Within r²SCAN+rVV10, the band of the symmetric Ru-C stretch of CH bonded to two C and Ru (one mode per cell) at the reacting site after the step O-H* + RuCp2 → O-Ru(C5H5)* + CpH on (101) surface of α-cristobalite SiO₂ with 4.9 Q³ silanols/nm² (1.6 nm² cell) (remark: the product may have lower forms; less sure, as it couples to atoms that were held) is found to have a relative weight of the specified vibration in the band of 66 %. The band of the twist of NH2 bonded to two Si (mixed with the Mo-N stretch of N bonded to Mo and Si; one mode per cell) at the reacting site after the step N-H* + MoCl5 → N-MoCl4* + HCl on β-Si3N4(0001) with 6.0 NH2 and 6.0 NH per nm² (1.5 nm² cell) was studied in r²SCAN+rVV10 (remark: the product may have lower forms), where its relative weight of the specified vibration in the band equals 41 %.